First-principles data

According to HSE06 + transition-state theory with a kT/h prefactor, a Si dangling bond (backed by two Si and one O) near the interface of HfO2 on Si(001) (0.4 Å into the Si from interface 1, the upper (001) face of Si against HfO2, total charge 0, reaction: Si-H + H′2 → Si-H′ + HH′) (remark: one path at one site in one model; the products have a lower arrangement; this method missed its lab check) has a zero-point-corrected log10 of the reverse reaction rate in s⁻¹ at 125 °C of -11.1 and a zero-point-corrected log10 of the reverse reaction rate in s⁻¹ at 400 °C of -1.0.